Calculations on orthorhombic Pt3PdNi4 [No. 25] with MGGAC yield a net spin moment of 0.61 μB/atom.